Calculated properties

Formula	Case	Functional	Remark	Result
N_O near the a-SiO2/a-InGaZnO4 interface	distance to interface 1 = 0.3 Å, in a-SiO2, nearest neighbors 1 × In, 1 × Si, 1 × Zn	HSE06 hybrid DFT	one site in one model; a metastable level; includes a wider rearrangement of the stack; this method missed its lab check; includes rebonding	optical (vertical) transition level ε_opt(0→+1) with respect to the valence band maximum of amorphous InGaZnO4 -0.05 eV; relaxation energy after the vertical transition from charge 0 to +1 2.15 eV; ΔQ (+1/0) 17.0 amu^½ Å
O interstitial near the amorphous HfO2/amorphous InGaZnO4 interface	3.8 Å deep into amorphous HfO2 (interface 1), Q = +2 bonded to 3 Hf, Q = -2 bonded to 1 Ga + 2 Hf + 1 In	HSE06 hybrid DFT	one site in one model; one charge is only metastable; the defect moves or rebonds away from this site; this method missed its lab check; includes rebonding	optical (vertical) transition level ε_opt(-1→0) with respect to the valence band maximum of amorphous InGaZnO4 0.45 eV; relaxation energy after the vertical transition from charge -1 to 0 2.51 eV; ΔQ (0/-1) 6.1 amu^½ Å